Formula & Symmetry & Theory & Volume dependence of the magnetic moment, ∂ln m/∂ln V & Hydrostatic bulk modulus [GPa] \\
\hline
Mn2Fe5Al & I4/mmm & r²SCAN & 0.65 & 143 \\
YVMnSi₂ & I4̄m2 & r²SCAN & 1.65 & 99.7 \\
Zr3CoNiRhAl3 & P-6 & r²SCAN & 4.29 & 148 \\
SrSc₃(BO₃)₄ & R32 & r²SCAN & 0.22 & 131 \\
BaYCoMnO₅ & Cm & r2SCAN+U & 0.26 & 134 \\
VPd₅Pt₄ & C2/m & r²SCAN & 2.56 & 217 \\
Mn₇Al₁₂ & P1̄ & r²SCAN & 1.36 & 95.7 \\
Co3RuIr4 & P4/mmm & r²SCAN & 1.35 & 286 \\
La5Si2Sb & I4/mcm & r²SCAN & 1.02 & 50.0 \\
MnAl₅ & P6₃22 & r²SCAN & 1.83 & 82.0 \\
VMnGe & Pnma & r²SCAN & 2.26 & 88.7 \\
CoGaCr2O6 & R3 & r2SCAN+U & 1.08 & 227 \\